ErNa3Cl6 (Fddd, orthorhombic)
functional: r2SCAN+rVV10
remark: 4f levels left out
calculated band gap: 5.81 eV

Ru2CsP2 (I4/mmm, tetragonal)
functional: DFT (PBE)
calculated band gap: 0.00 eV

potassium lead chloride (I4/mcm, tetragonal)
functional: HSE06 hybrid DFT
calculated band gap: 4.65 eV
measured: KPb2Cl5 (monoclinic, P21/c): band gap = 4.79 eV

AlSrLi3S4 (P21/m, monoclinic)
functional: HSE06 hybrid DFT
calculated band gap: 4.35 eV